Computed values

| Crystal | Case | Theory | Remark | TS distance between the H and Cl atoms that become bonded [Å] | TS distance between the V and O atoms that become bonded [Å] | d(O–H) at the TS (bond cleaved) [Å] | d(V–Cl) at the TS (bond cleaved) [Å] | Lower bound on ν‡ (imaginary mode, absolute value) [1/cm] |
|---|---|---|---|---|---|---|---|---|
| hydroxylated α-Al2O3(0001), with 15.3 bridging OH per nm² | reaction O-H* + VOCl3 → O-VOCl2* + HCl (first ligand exchange), 1.37 nm² cell | r2SCAN+rVV10 | the saddle covers only a later part of the step | 1.63 | 1.70 | 1.12 | 3.11 | 110 |